Compound  Symmetry  Functional  Imaginary part of the dielectric constant due to interband transitions at 0.5 eV  Imaginary part of the dielectric constant due to interband transitions at 0.75 eV  Imaginary part of the dielectric constant due to interband transitions at 1 eV  Imaginary part of the dielectric constant due to interband transitions at 1.25 eV  Imaginary part of the dielectric constant due to interband transitions at 1.5 eV  Imaginary part of the dielectric constant due to interband transitions at 2 eV
AuCoZr2  P4/mmm  DFT (r2SCAN)  107  58  37  20  16  14